Simulation summary

According to transition-state theory on r2SCAN+rVV10 (no better than guessing on published processes), the initial uptake of bis(ethylcyclopentadienyl)ruthenium after the inhibitor ethanol (100 Pa; a layer with a one-molecule gap in each cell wherever it stays) on bare Co(0001) versus methylated amorphous SiO2 (a model of SiOCH), with 2.8 Si-CH3 and 1.4 OH per nm² (precursor at 10 Pa) (remark: this method missed its lab check on sticking probabilities; first steps on ideal surfaces, not a film's selectivity; one patch of a glass that a learned potential made; the limits are for a further step that takes 1 s or no time; the slab may have a lower form; this approach missed its lab check on selectivity; uptake on Co(0001) is rough; uptake on SiOCH is rough) has a log10 uptake-rate ratio, Co(0001) over SiOCH, at 150 °C (lower bound) of 4.4 and an upper bound for the uptake rate on Co(0001) relative to that on SiOCH, as log10, at 150 °C of 8.3.